* FrK$_2$PdF$_5$ (P4/mbm, no. 127): r²SCAN calculated band-gap energy 2.75 eV
* alpha-quartz GeO2 (P3121): HSE calculated band-gap energy 5.46 eV [experiment: band gap 6.6 eV (hexagonal, quartz type)]